According to HSE, MgZn2S3 in P3m1 (at a pressure of 1 GPa) has a calculated Eg of 3.63 eV.